First-principles data

| Crystal | Space group | System | Theory | Work function [eV] |
|---|---|---|---|---|
| Nb3S5(100) surface | P1, no. 1 | Nb termination above S, S, NbS, S and NbS | r2SCAN | 4.63 |